When an O atom (neighbours Ga at 1.79 Å (which has 4 O), Ga at 1.82 Å (4 O), In at 2.55 Å (4 O); 2.3 Å from the defect) at an O vacancy (charge 0; the missing O was bonded to 2 In and 1 Ga; nearest metals In at 1.0 Å, In at 2.2 Å, Ga at 2.9 Å, Ga at 3.4 Å and Zn at 3.7 Å) in non-crystalline InGaZnO4 formed by cooling at 270 kelvin per picosecond is calculated with LAK with a full core hole on r2SCAN geometries (remark: such values missed their lab check; a learned potential made the glass; the structure isn't a minimum in HSE06), the shift of the onset of the O K-edge absorption (relative to the same atom without the defect) is -1.03 eV and the shift of the centroid of the O K-edge absorption (relative to the same atom without the defect) is -0.17 eV.